Simulation summary

1. triiron boride (Fe3B) (Pnma), (010) surface plane, 6.5 Å thick layer: DFT-PBEsol work function 4.0 eV
2. Ge2SeTe (R3m), atomically thin sheet, N = 2 layers: DFT-HSE06 (remark: doubtful: the run may have ended in a false, metastable or unconverged electronic or spin state) work function 3.1 eV
3. Mo6Cr7 (R-3m), (10-11) surface, 8.2 Å film: DFT-HSE06 work function 4.3 eV
4. MgZr2Au3 (P4/mmm), (101) surface, 11.9 Å film: DFT-r2SCAN work function 3.9 eV
5. Zr3NbPd2 (P4/mmm), (101) surface plane, 12.7 Å thick layer: DFT-r2SCAN work function 3.9 eV
6. La2NiGa6 (Fm-3m), (110) surface, 6.2 Å film: DFT-PBEsol work function 3.9 eV
7. Sc6Ge2PTe3 (C2/m), (010) surface plane, 17.7 Å thick layer: HISS work function 3.9 eV
8. HfIn2, thin (010)-oriented layer, ≈14 Å thick, In → Sn substitution at the outermost In sites: optB86b-vdW (remark: doubtful) work function 4.1 eV
9. BaRu2Ge2 (Fddd), (010) surface, 7.9 Å film: GAM work function 3.6 eV
10. Au8Cu (I4/mmm), (001) surface plane, 5.9 Å thick layer: r2SCAN+D3(BJ) (remark: doubtful) work function 5.0 eV
11. Ti4AuAsN2 (P-6m2), (11-20) surface plane, 7.7 Å thick layer: DFT-r2SCAN work function 3.7 eV
12. ScAu2Zn (Fm-3m), (110) surface plane, 6.9 Å thick layer: r2SCAN+D3(BJ)-ATM work function 4.0 eV
13. ScAgCuIn (F-43m), (110) surface plane, 13.8 Å thick layer: r2SCAN+D3(BJ) work function 4.1 eV
14. SrPdAl3 (I4mm), (100) surface plane, 6.5 Å thick layer: optB88-vdW work function 3.7 eV
15. Y2NiZn (Fm-3m), (110) surface plane, 4.8 Å thick layer: DFT-r2SCAN work function 3.2 eV
16. Fe2PdNi (I4/mmm), (100) surface, 5.4 Å film: DFT-r2SCAN work function 4.6 eV